Simulation summary

Crystal  Symmetry  System  Theory  Result
monoclinic Ag24Pd11As  Cm  -  r²SCAN  volume 16.5 Å³ per atom
LaPdNH2  P4/mmm  face: (0 0 1)  r²SCAN  share of the equilibrium shape on {001} 11 %